Simulation summary

## C3 N6 Sc2 (C2/m, no. 12)
BLYP results
average electron effective mass: 0.88 m0

## Rb5AuO2Te (P4/mmm)
OFR2 results
average electron effective mass: 0.95 m0

## RuSbP (Pmn21)
HSE06 results
average electron effective mass: 0.60 m0

## SrGeN2 (P21/c)
PBEsol results
average electron effective mass: 0.30 m0

## Be1 Mg1 P4 Si2 (I-4, no. 82)
HSE06 results
average electron effective mass: 0.36 m0

## P1 S1 Y1 Zn1 (R-3m, no. 166)
LDA results
remark: doubtful
average electron effective mass: 0.17 m0

## Hf1 S8 Zr3 (P2/m, no. 10)
PBEsol results
remark: doubtful
average electron effective mass: 0.61 m0

## B1 Na1 O4 Ti1 (I-4, no. 82)
HISS results
average electron effective mass: 3.13 m0